With DFT-PBEsol, we obtain for substitutional Ag on the Pt site (Ag_Pt) (site 2 of 3) in monoclinic Pt₃Si (sublattice concentration 1/24) a near-Fermi-level density of states (DOS, window half-width ≈ 0.4 eV) of 0.313 states/eV per atom.